{"compound": "Hf2Y", "space_group": "R-3m", "method": "PET-MAD-S 1.6 (machine-learned potential)", "E_f [eV/atom]": 0.11}
{"compound": "VSTe", "space_group": "P3m1, #156", "method": "r2SCAN+rVV10", "remark": "doubtful: it includes the strain energy of another functional's geometry", "E_f [eV/atom]": -0.76}
{"compound": "Pt2MnSe3", "space_group": "P-3m1", "method": "DFT (PBE)", "remark": "doubtful: it includes the strain energy of another functional's geometry", "E_f [eV/atom]": -0.14}
{"compound": "ZrSe2", "system": "two-dimensional crystal", "method": "SevenNet-0 (machine-learned potential)", "E_f [eV/atom]": -1.33}